Computed values

Compound & Space group & measured & Functional & Enthalpy of formation [eV per atom] \\
\hline
VFe3As4 & Pm & - & r2SCAN & -0.21 \\
CsMgUF6 & Imma & - & r2SCAN+U & -3.69 \\
monoclinic barium neptunium hafnium oxide (Ba2NpHfO6) & C2/m & - & r2SCAN+U & -3.58 \\
monoclinic cesium uranium neptunium sulfide (Cs2UNp2S6) & C2/m & - & r2SCAN+rVV10 & -1.91 \\
triclinic C16H22Fe3N2O20P4 & P-1 & - & r2SCAN+rVV10 & -0.88 \\
α-neodymium sesquisulfide & - & formation enthalpy = -1125.5 kJ/mol (orthorhombic, 298 K) & r2SCAN & -2.39 \\
tetragonal silver palladium bromide (Ag5PdBr8) & I-4 & - & r2SCAN+rVV10 & -0.34 \\
triclinic Cr5(PO4)4 & P-1 & - & r2SCAN+U & -2.35 \\
rhombohedral calcium plutonium zirconium nitride (Ca4Pu3ZrN8) & R-3m & - & r2SCAN & -1.53 \\
trigonal ZrTeS & P3m1 & - & r2SCAN+rVV10 & -1.42 \\
ErNiSi2 & Cmcm & - & r2SCAN & -0.87 \\
tetragonal PaNiBN & P4/nmm & - & r2SCAN & -1.12 \\